First-principles data

Hg2Cd6S7Se (P3m1); DFT (PBEsol); lowest photon energy hν with α ≥ 10 μm⁻¹ 2.347 eV; 589 nm reflectivity 23.17 %; real refractive index (589 nm) 2.805; extinction coefficient at 589 nm 0.354; real refractive index (193 nm) 2.458; extinction coefficient at 193 nm 1.948
Ti<sub>4</sub>N<sub>5</sub> (I4/m), +3.6% shear, axes [110] and [001]; DFT (PBEsol); density of states N(E) averaged over approximately E<sub>F</sub> ± 0.2 eV 0.222 states/eV per atom; elastic strain energy 6.637 meV per atom; σ<sub>shear</sub> 5.870 GPa